DFT results

LaInF6 (Fm-3m), +1% biaxial strain in the (001) plane by DFT-LDA => calculated Eg^dir 5.795 eV
hexagonal BaGa3Rh2 (P6/mmm) by optB88-vdW => average DOS within approximately ±0.2 eV of the Fermi level 0.715 states/eV per atom
PtPdAgIn (Pmmm) by WC => average DOS within approximately ±0.2 eV of the Fermi level 0.209 states/eV per atom, average band velocity magnitude at EF 6.019 10⁵ m/s
2H-tungsten(IV) selenide, shear strain of +3% between the [11-20] and [0001] directions by rVV10 => energy relative to the unstrained structure 0.852 meV atom⁻¹, shear stress 0.415 GPa